HSE06 gives Ti₂SSe₃ (P2₁/m) a calculated energy gap of 0.5 eV.

TASK predicts that MgCd₃Te₄ (magnesium cadmium telluride) (I4̄2m) has a calculated energy gap of 2.5 eV.